Simulation summary

In2GaAlO6 (indium gallium aluminum oxide) [No. 146] was studied in SevenNet-0 (machine-learned potential), where its bulk modulus equals 156 GPa.
The (110) surface of NiO [Fm-3m] (7.2 Å film) was studied in PET-OMAD-S (machine-learned potential), where its surface energy equals 1.03 J/m².
Ta(W) in HfWO5 (hafnium tungsten oxide) [No. 51] (1 of 4 replaced) was studied in PBE (remark: doubtful: it includes the strain energy of another functional's geometry), where its substitution energy equals -1.20 eV.
Within PBEsol, the (11-20) face of CuPt-ordered InP0.5As0.5 (4.2 Å slab) is found to have a surface energy of 0.51 J/m².
Within LDA, the (10-10) face of Pb2SnSeTe2 [No. 164] (15.7 Å slab) is found to have a calculated smallest direct gap of 0.379 eV.
Within SCAN, the (100) face of In4AlP2As3 [No. 5] (9.4 Å slab) is found to have an electron affinity of 3.50 eV.
Within PBEsol, aluminium arsenide (AlAs) [No. 36] (with -1% equibiaxial strain applied parallel to (10-10)) is found to have a lattice constant a of 3.971 Å, a lattice constant b of 6.988 Å and a lattice constant c of 6.527 Å.
Within PBE, CsLiBrCl [P4/nmm] is found to have a density of 3.281 g/cm³, a mean distance to the nearest neighbour of 2.725 Å, a lattice constant a of 5.150 Å, a lattice constant c of 9.738 Å, a mean distance from Br to its nearest neighbour of 2.727 Å and a mean distance from Cl to its nearest neighbour of 2.338 Å.
Within PBE0@PBE, SnGe2Si3N8 [No. 6] is found to have a calculated widest gap near the Fermi level of 4.728 eV and a calculated gap between filled and empty levels of 4.728 eV.
Sc2GaAlN4 (scandium gallium aluminum nitride) [No. 82] was studied in HSE03, where its calculated widest gap near the Fermi level equals 3.765 eV and its calculated gap between filled and empty levels equals 3.765 eV.
Au(Ni) (16-fold site) in AuBe5-type ZrNi5 [No. 216] (1 of 20 replaced) was studied in RPBE, where its net spin moment of the cell equals 1.467 μB and its largest spin moment on one atom equals 0.223 μB.
Within r2SCAN, the (001) face of rock-salt magnesium monosulfide [No. 225] (12.9 Å slab) is found to have an ionization energy of 5.75 eV.